Simulation summary

Measurements on unstrained SiC (3C, F-43m) find a refractive index of 2.64 (at 620 nm, 293 K). Measurements on unstrained SiC (hexagonal (synthetic moissanite), P63mc) find a size of the birefringence of 0.043 (single crystal, at 589 nm). Measurements on unstrained SiC (zincblende, F-43m) find an electronic permittivity of 6.48. According to PBEsol, 3C-SiC (F-43m) (-2% biaxial strain in the (111) plane) has a lowest optical phonon at the zone centre (negative if imaginary) of 802.8 cm⁻¹, a mean electronic relative permittivity of 6.991, a long-wavelength refractive index (mean over directions) of 2.644 and a birefringence (extraordinary less ordinary index) of 0.034. According to PBE, V2CrCSi (Cmcm) has a volume of 12 Å³/atom. According to PET-OMAD-S (machine-learned potential), the potassium lanthanum tin telluride KLaSn2Te6 (P4/mmm) has an energy of formation of -0.5 eV/atom. According to WC, intermetallic VAl (P-6m2) (+3% biaxial strain in the (0001) plane) has a density of states within about 0.2 eV of the Fermi level of 0.741 states/eV per atom and a mean Fermi velocity of 3.582 10⁵ m/s.